Simulation summary

- Sn4Hg2S3Te3 (Pm), at 1 GPa: r²SCAN computed E_gap 0.60 eV
- Mg2ZrCu (P4/mmm): SevenNet-l3i5 (machine-learned potential) compression modulus 67 GPa
- Ta8Pt (I4/mmm): SCAN+rVV10 N(E) within ~0.2 eV of EF 0.741 states/eV per atom
- CrSb2Se6 (R3): rev-vdW-DF2 cell volume per atom 25.9 Å3/atom
- anti-ThCr2Si2-type Gd2BiO2, +3% [001]/[100] shear strain: GGA-PBEsol magnetization M 2.79 Bohr magnetons per atom
- MnIrCoPb (F-43m), fixed MnIrCoGe cell: TPSS magnetization M 1.25 Bohr magnetons per atom
- HfMoWN3 (Imm2), pressure: 2.5 GPa: GGA-PBEsol cell volume per atom 10.9 Å3/atom
- Sr2HfMoO6 (Fm-3m), fixed Ba2HfMoO6 cell: GGA-PBEsol (remark: doubtful: the cells may be in different spin or electronic states, so their differences needn't come from the stated change) N(E) within ~0.2 eV of EF 0.418 states/eV per atom